crystal; system; method; remark; d_min(Ru–Ru) [Å]; max. Ru-Ru bond distance [Å]; length of the Ru-N bond to the adsorbed species [Å]
0.25 ML O(hcp)/Ru(0001)-(2×2); "surface Ru atom (bonded to 9 Ru, and to N of the adsorbate; 1.1 Å below the adsorbate-free surface's top heavy atom) beside intact adsorbed NF3, θ = 0.99 nm⁻²"; r²SCAN+rVV10; at best metastable, as a reacted form is lower; 2.61; 2.71; 2.19